amorphous InGaZnO4 generated with a cooling rate of 270 K/ps, O atom (bonded to 1 In and 2 Ga; 3.39 Å from the defect) at an O vacancy holding one H (charge +1; as H on metal; the missing O was bonded to 1 In, 1 Ga and 2 Zn; nearest metals Ga at 1.9 Å, Zn at 2.0 Å, In at 2.1 Å, Zn at 2.6 Å and Ga at 3.5 Å) by r2SCAN meta-GGA (remark: not checked against measurements; a learned potential made the glass; without the cell's charged background, about 0.2 eV higher per unit of positive charge; with the core hole its sign may differ) → initial-state O 1s binding-energy shift (relative to its element's mean in the defect-free film) -0.09 eV, initial-state O 1s binding-energy shift (relative to the same atom without the defect) -0.08 eV